Computed values

With r²SCAN+rVV10, we obtain for tetragonal AlAuTe<sub>2</sub> in I-42d a centre of the filled Au d states of -3.83 eV.